DFT results

| Compound | Space group | System | Functional | Remark | ⁷³Ge isotropic HF parameter a [MHz] | Anisotropic ⁷³Ge hyperfine coupling constant b (A∥ = a + 2b) [MHz] |
|---|---|---|---|---|---|---|
| tetragonal GeO₂ | - | point defect Mn_Ge, charge -1, spin 2, about D2h symmetry, nucleus: Ge with 6 O at 1.85 to 1.93 Å, 2.86 Å from the atom with the most spin, mean of 2 alike | PBEsol on HSE06 geometries | the isotropic part lacks core polarization | -5.56 | -0.18 |
| diamond-cubic Ge | Fd-3m | W on Ge's site, at the measured lattice, charge 0, spin 1, about Td symmetry, nucleus: Ge with 3 Ge at 2.45 Å and 1 W at 2.48 Å, 2.48 Å from the atom with the most spin, mean of 4 alike | HSE06 | the isotropic part lacks core polarization | 16.4 | 0.75 |
| zinc-blende SiGe | F-43m | Ag on Si's site, an ordered alloy, charge 0, spin 1/2, about Cs symmetry, nucleus: Ge with 3 Si at 2.36 to 2.38 Å and 1 Ag at 2.47 Å, 4.09 Å from the atom with the most spin | DD-PBE0 on HSE06 geometries | not the lowest state that a search found; not HSE06's ground state; may be spin-contaminated; sensitive to the k-mesh; rough, as it's sensitive to the k-mesh; the isotropic part lacks core polarization | -24.5 | -5.94 |